Cr2 Se6 Tl3 Zr1 [C2/m, no. 12] was studied in r²SCAN+rVV10, where its magnetisation equals 0.28 T and its spin polarisation at Fermi level equals 88 %.

Within r²SCAN, Ag3 F6 Ru1 [P2_1/c, no. 14] is found to have a magnetisation of 0.082 T.

LiNiTc2O8 [P-3m1] was studied in r²SCAN+U, where its magnetisation equals 0.077 T and its spin polarisation at Fermi level equals -100 %.

Fe2P-type Mn2P [P-62m, no. 189] was studied in r²SCAN, where its magnetisation equals 1.29 T and its spin polarisation at Fermi level equals -33 %.

Cl6 Pu1 Sr1 [R-3, no. 148] was studied in r²SCAN+U, where its magnetisation equals 0.19 T.

Within r²SCAN, K4IrO6 [R-3c] is found to have a magnetisation of 0.063 T.

Within r²SCAN, Fe3 Rh4 Zn1 [Pmmm, no. 47] is found to have a magnetisation of 1.49 T and a spin polarisation at Fermi level of -47 %.

Within r²SCAN, Cr3FeP4 [Pm] is found to have a magnetisation of 0.26 T and a spin polarisation at Fermi level of 46 %.